Calculated properties

We ran optB88-vdW on rev-vdW-DF2 geometries on an ordered monolayer of the thiol C8H18S (R-SH → RS* + ½ H2, R = octyl) on unmodified rhodium (111) (4.6 molecules per nm², 2 per cell) (remark: not checked against measurements; noisy by about 0.05 eV) and found that its work function of the bare surface is 5.46 eV.

We ran PBEsol ΔSCF on HSE06 geometries on a Si atom (bonded to 1 H at 1.50 Å, 1 N at 1.75 Å and 2 Si at 2.33 to 2.35 Å; bonded to the added H; 1.3 Å into the Si from the interface) at a regular Si-Si bond with added H (charge -1; 1.2 Å into the Si from the interface) in a stack of crystalline Si(001) with a nitrided SiO2 overlayer (remark: atoms' shifts narrowly missed their lab check; one small model of the interface; atoms move off their sites; the frozen core made Si's shifts 12% too large in test molecules) and found that its ΔE_B(Si 2p) referenced to the mean E_B inside the Si without the defect is 0.30 eV, its initial-state (IS) core-level shift ΔE_IS of Si 2p, with the mean binding energy inside the defect-free silicon taken as zero is -0.15 eV and its final-state contribution to the Si 2p core-level shift relative to the mean line inside defect-free Si is 0.45 eV.

We ran r²SCAN-D4//ωB97X-D3(BJ) on the gas-phase ion-pair formation e⁻ + TaCl4Br → TaCl3Br⁺ + Cl⁻ + e⁻ (remark: not checked against measurements) and found that its 0 K thermochemical threshold energy is 7.13 eV.

We ran DFT (r2SCAN) on wurtzite GaN containing 16.7 at.% erbium relative to total cations (stress-free, one quasi-random Ga40Er8N48 cell) (remark: not checked against measurements) and found that its piezoelectrically stiffened longitudinal sound velocity along the c axis is 6.67 km/s.

When NF3 adsorbed on bare amorphous InGaZnO4 (coverage 0.86 per nm², intact) is calculated with HSE06-D3//r²SCAN+rVV10 (remark: not checked against measurements; one small patch, and a learned potential made the glass; at best metastable, as a reacted form is lower in r2SCAN+rVV10), the adsorption energy (negative if bound) is -0.37 eV.

We ran RPBE//rev-vdW-DF2 on CH3N(CH3)CHC(CH2)O* + O* → CH3N(CH2)CHC(CH2)O* + OH* on Cu(111) and found that its transition-state energy relative to the separately adsorbed reactants is 0.46 eV.

We ran r²SCAN with HSE06 band edges on the point defect Ag_i in α-quartz SiO2 [P3_221] (in the growth that favours it most, with chemical potentials relative to the elements of 0 eV for Ag) (remark: a lower state may be missing; an unsure finite-size correction; not checked against measurements) and found that its defect formation energy at the valence band maximum (q = +2) is -1.77 eV.

When the point defect Mg_Hf in monoclinic HfO2 (net spin 1 μB at charge -1 and 0 μB at charge -2) is calculated with DD-r²SCAN + one-dimensional multiphonon theory with HSE06 coupling (remark: one charge is never the lowest (negative U); the host also self-traps holes; from an extrapolated curve; near or past the s-wave limit, so it only shows fast capture; such values missed their lab check badly, and real capture can be far faster), the direct MPE hole capture cross section at 300 K (initial charge -2) is 2.8e-12 cm².

We ran r²SCAN on r²SCAN+rVV10 geometries on the reaction Na-O + H2O → Na-OH + H-O of one molecule with one Na-O bond in Na2Si2O5 with an amorphous structure (at one 2.33 Å bond picked as typical, with the attacked Na bonded to 5 O, and the leaving O to 1 Si and 3 Na at angles of 94°, 101° and 113° to the bond) (remark: barely checked against measurements; a learned potential made the glass; other bonds change too; probably about 0.2 eV too low, to judge by coupled cluster on molecules; the search is unsure in glasses with a metal; the attacked bond doesn't fully break) and found that its E(TS) − E(free molecule) − E(empty glass) is 0.70 eV and its reaction barrier measured from the molecule's most stable state beside the bond is 1.41 eV.

We ran B2GP-PLYP-D3(BJ)//ωB97X-D3(BJ) on the gas-phase DEA pathway of HfF(OH)3 with HfF(OH)2⁻ as the ionic fragment and OH as the neutral fragment (remark: not checked against measurements) and found that its 0 K thermochemical threshold energy is 5.02 eV.

We ran detailed balance with unit sticking on optB88-vdW//rev-vdW-DF2 on SiI4(ads) on CoSi2(111) with Si termination (remark: the same calculation in rev-vdW-DF2 missed its lab check on binding energies) and found that its log₁₀ of the desorption rate coefficient in s⁻¹ at 200 °C is 8.6, its log₁₀ of the desorption rate coefficient in s⁻¹ at 300 °C is 10.0 and its log₁₀ of the desorption rate coefficient in s⁻¹ at 400 °C is 11.0.

We ran r²SCAN + T-matrix and Boltzmann transport on the point defect Hf_Al in α-Al2O3 [R-3c] (neutral, 1 unpaired electron, 1e20 defects/cm³) (remark: this method missed its lab check; leaves out scattering by the defect's spin or reorientation; may not be converged in the phonon mesh) and found that its κ_L (⊥ c, 300 K) is 26.4 W/(m·K) and its c-axis lattice thermal conductivity κ_L at 300 K is 27.9 W/(m·K).

When surface decomposition of CHCHC* to CCHC* + H* on the Al termination of Al3Ta(110) is calculated with optB88-vdW//rev-vdW-DF2 (remark: the same calculation in rev-vdW-DF2 missed its lab check; a much lower path may exist), the reaction barrier measured from the adsorbed reactant is 1.37 eV.

When the reaction SiH2Cl2* → SiH2Cl* + Cl* on Si-terminated NbSi2(10-12) is calculated with optB88-vdW//rev-vdW-DF2 (remark: not checked against measurements), the ΔE_r (each adsorbed species calculated separately) is -0.64 eV.

We ran ωB97M-V/SMD//B3LYP-D4 on the aqueous cleavage of the Si-O bond of SiF3-OSiH3 (a cluster model of SiO2) by water (helped by F⁻) (3 further explicit waters, etchant at 1 mol/L, associative path) (remark: this method missed its lab check; no saddle was found, so a constrained structure stands in for it; in ωB97M-V/SMD it lies below a neighboring minimum, so is no barrier from that side) and found that its Gibbs free energy of the first transition state (Si-F bond formation) relative to the separated reactants at 25 °C is 16.9 kJ mol⁻¹.

We ran rev-vdW-DF2//r²SCAN+rVV10 on the etch step (*Si)SiCl3 + HCl(g) → *SiH + SiCl4(g) (HCl breaking the last Si-Si back bond; once the site has reacted with 2 HCl) on Si(111):H with one H per top Si (1.15 nm² cell) (remark: not checked against measurements; other bonds change too; the product probably lies well above its usual form) and found that its reaction energy from the separated reactants to the separated products is -0.43 eV.